Calculated properties

1. NH adsorbed on the Mo(111) surface: rev-vdW-DF2 shortest N–Mo bond length between adsorbate and surface 2.08 Å, N-H bond length of the adsorbed species 1.03 Å
2. bare Cu(100) surface, ordered monolayer of the thiol C4H10S (R-SH → RS* + ½ H2, R = butyl), 3.94 molecules per square nanometre, with 1 in the computational cell: rev-vdW-DF2 (remark: this kind of calculation missed its lab check; without the metal adatoms that real thiolates bind) ML thickness (top atom of uncoated substrate to top atom of film, leaving out H) 5.5 Å